DFT results

Task: estimate the r²SCAN+rVV10 result for BaMgCl₄ (space group I4₁/a).
Answer: formation energy -2.6 eV per atom

Q: What does r²SCAN+U give for Zn₂Pd₃O₈ (space group C2/m)?
A: The share of the heat-carrying phonons' scattering that is by four-phonon collisions at 300 K by the Boltzmann equation in r2SCAN+U is 9.8 %.

Task: estimate the HSE06 result for Ba₂GeP₂ (space group P2₁/c) (temperature: 600).
Answer: lattice thermal conductivity along c at 600 K by the Boltzmann equation in HSE06 0.99 W/(m K)

Q: What does r²SCAN+rVV10 give for the (101) face of Pb₃GeS₄ (space group Pmn2₁)?
A: The surface energy is 0.4 J/m².

Q: What does the Boltzmann equation for a metal (r²SCAN, scaled by Ziman's formula, with PBEsol's spin-orbit correction) give for NbSiSb (space group P4/nmm)?
A: The phonon-limited resistivity at 77 K by Ziman's formula in r2SCAN, with any correction for spin-orbit coupling is 2.63 μΩ cm.

Task: estimate the an optimally tuned hybrid (PBE-based, with a spin-orbit correction) result for ordered Mg₀.₅Hg₀.₂₅Zn₀.₂₅Se (space group I4̄2m).
Answer: calculated excess of the least direct gap over the band gap, by the optimally tuned hybrid 0.00 eV

Q: What does r²SCAN give for BaGeS₃ (space group P2₁/c)?
A: The shear modulus is 13 GPa and the Young's modulus is 34 GPa.

Task: estimate the HSE06 result for ordered GaSb₀.₂₅P₀.₇₅ (space group P4̄3m).
Answer: formation energy -0.4 eV per atom

Task: estimate the r²SCAN result for ScTi₂N₃ (space group P3̄m1).
Answer: phonon-limited resistivity at 300 K along the best direction 23.94 μΩ cm

Task: estimate the perturbation theory (r²SCAN) result for CdGaSbS (space group R3m) (temperature: 300, bands: hse06, carriers: electrons, doping: 18).
Answer: electronic permittivity, as AMSET was given it 9.3

Q: What does r²SCAN+U give for Mg₃₀ZnMnO₃₂ (space group P4/mmm) (remark: the magnetic order is undecided)?
A: The largest atomic moment is 4.20 μB, the magnetisation is 0.10 T and the lead of parallel spins over the best other order is 0.0 meV per magnetic atom.

Task: estimate the Boltzmann equation in the hybrid HSE06 result for Mg₆Ge₂Si (space group Immm).
Answer: share of the lattice thermal conductivity that is tunnelling between modes at 300 K by the Boltzmann equation in HSE06 4.89 %, ratio of the best direction's lattice thermal conductivity to the worst's at 300 K by the Boltzmann equation in HSE06 1.19, lattice thermal conductivity in HSE06 at 300 K in the worst direction 5.67 W/(m K), mean width of the phonons, as a share of their frequency, at 300 K by the Boltzmann equation in HSE06 1.31 % and mean lattice thermal conductivity at 300 K by the Boltzmann equation in HSE06 6.28 W/(m K)

Q: What does HSE06 give for CaAgVO4 (space group Pnma)?
A: The calculated band gap is 3.7 eV.

Q: What does Boltzmann equation in r²SCAN give for Y2SiS (space group I41/amd) (remark: without scattering by electrons; metallic, and in good metals electrons carry most of the heat; the lattice part leaves out scattering by electrons, so may be too high)?
A: The electronic thermal conductivity by Wiedemann Franz at 300 K (PBEsol) is 23.00 W/(m K), the ratio of the best direction's lattice thermal conductivity to the worst's at 300 K by the Boltzmann equation in r2SCAN is 1.33, the lattice thermal conductivity in r2SCAN at 300 K in the worst direction is 12.17 W/(m K) and the mean lattice thermal conductivity at 300 K by the Boltzmann equation in r2SCAN is 14.87 W/(m K).

Q: What does r²SCAN give for SrIrIn4 (space group Pmma)?
A: The volume is 24 Å³ per atom.

Q: What does Boltzmann equation in r²SCAN, with S's mass set to 128 give for EuGd₃S₄ (space group Pmmm) (temperature: 300, mass of: S, mass: 128.0)?
A: The mean width of the phonons, as a share of their frequency, at 300 K by the Boltzmann equation in r2SCAN, with one element's mass changed is 0.44 %, the share of the lattice thermal conductivity that is tunnelling between modes at 300 K by the Boltzmann equation in r2SCAN, with one element's mass changed is 0.84 %, the share of the heat-carrying phonons' scattering that is by four-phonon collisions at 300 K by the Boltzmann equation in r2SCAN, with one element's mass changed is 14.9 % and the free path beyond which half of the heat is carried at 300 K by the Boltzmann equation in r2SCAN, with one element's mass changed is 62.0 nm.

Task: estimate the an optimally tuned hybrid (PBE-based) result for PbZrO₄ (space group P2/c).
Answer: tuned share of exact exchange at short range 21.6 % and spread of the Wannier function that it's tuned on 1.12 Å²

Task: estimate the r²SCAN result for Sm₆OsO₁₂ (space group R3̄).
Answer: volume 15 Å³ per atom

Q: What does G0W0 with spin-orbit coupling give for chalcopyrite MgSnAs2 (space group I-42d)?
A: The calculated band gap is 1.4 eV.

Task: estimate the r²SCAN+rVV10 result for Ca₄GaSn₃ (space group Pmm2).
Answer: shear modulus 30 GPa and Young's modulus 73 GPa

Q: What does r²SCAN give for La₃Bi₂Te (space group C2/m)?
A: The volume is 36 Å³ per atom.

Task: estimate the phonons at Γ and the response to a field (r²SCAN+rVV10) result for CuAu-ordered Ga₀.₅Al₀.₅As.
Answer: static permittivity, as AMSET was given it 11.6 and polar phonon's effective energy 40 meV

Task: estimate the r²SCAN+U result for V₂SiO₄ (space group Fd3̄m).
Answer: bulk modulus 204 GPa

Q: What does r²SCAN, from the Fermi surface give for Ni₅ZnAl₂ (space group Cmmm)?
A: The mean plasma frequency is 3.23 eV.